DFT results

Formula  System  Functional  Remark  Result
ZnTe (001) covered by ErAs  -  r²SCAN  -  γ_int 0.36 J m⁻²
Ru-for-Ni substitution at the NiGe/Ge interface, NiGe(001) ∥ Ge(001)  1.03×10¹⁴ per cm²  HSE06  the Fermi level reaches a band edge; a coarse k-mesh; an idealized interface; the same calculation in r2SCAN failed its lab check  n-SBH shift relative to the undoped interface 0.02 eV
Y0.5La0.5ScO3/Pb0.5Ba0.5TiO3 interface on SrZr0.25Ti0.75O3(001)  -  a dielectric-dependent hybrid with spin–orbit coupling  -  valence band lineup (Y0.5La0.5ScO3 measured from Pb0.5Ba0.5TiO3) -0.912 eV; computed bandgap of Y0.5La0.5ScO3 6.347 eV; computed bandgap of Pb0.5Ba0.5TiO3 2.544 eV
Hg0.125Cd0.875S0.6875Se0.25Te0.0625/Mg0.625Hg0.375Se interface on InP(110)  -  HSE06 with spin–orbit coupling  -  conduction band lineup (Mg0.625Hg0.375Se measured from Hg0.125Cd0.875S0.6875Se0.25Te0.0625) 0.246 eV; valence band lineup (Hg0.125Cd0.875S0.6875Se0.25Te0.0625 measured from Mg0.625Hg0.375Se) 0.011 eV; computed bandgap of Hg0.125Cd0.875S0.6875Se0.25Te0.0625 1.427 eV; computed bandgap of Mg0.625Hg0.375Se 1.684 eV
Ba3As14 (001)/Zr3GeO8 (001) junction  -  r2SCAN+rVV10 with HSE06 band edges  -  valence band lineup (Ba3As14 measured from Zr3GeO8) 3.25 eV; conduction band lineup (Ba3As14 measured from Zr3GeO8) -0.70 eV
baddeleyite-type ZrO2 (−111) with a Tl (0001) overlayer  -  r2SCAN+rVV10  this method failed a lab check: a work of adhesion's change between two substrates  W_sep 0.50 J m⁻²; W_adh (upper limit 2 × metal surface energy) 0.50 J m⁻²; Young contact angle θ_Y 86 °
C2/c Y2SiO5(11-1) on Pnma BaCu2S2(001)  -  r2SCAN+rVV10 with HSE06 band edges  -  valence band lineup (Y2SiO5 measured from BaCu2S2) -3.70 eV; conduction band lineup (Y2SiO5 measured from BaCu2S2) 0.83 eV
Pm-3m TiRe(100) on P-4m2 AlInP2(100) [zincblende (110)]  -  r2SCAN+rVV10 with HSE06 band edges  this method failed a lab check: a barrier's change between two metals on one substrate  n-type barrier height 1.13 eV; p-type barrier height 1.06 eV
sodium interstitial at the interface between β-Si3N4 and the Si(111) substrate  1.95×10¹⁴ per cm²  HSE06  another sort of site lies lower; an idealized interface; this method failed its lab check  solute segregation energy ΔE_seg referenced to a bulk-like site in Si -1.98 eV; ΔV_dopant (electron energy, Si3N4 − Si) -0.28 eV
KTaO3/LaAl0.5Ga0.5O3 on LaGaO3(001)  -  a dielectric-dependent hybrid with spin–orbit coupling  this method failed a lab check: barrier for electrons  conduction band lineup (LaAl0.5Ga0.5O3 measured from KTaO3) 2.040 eV
Si (100) covered by ZrCr2  -  r²SCAN  -  γ_int 0.22 J m⁻²
film of ZrSi2 (010) on hexagonal YSi2 (10-11)  -  r2SCAN+rVV10  -  W_sep 2.42 J m⁻²; shortest interfacial contact distance 2.37 Å; ΔΦ (ZrSi2 relative to YSi2) 0.21 eV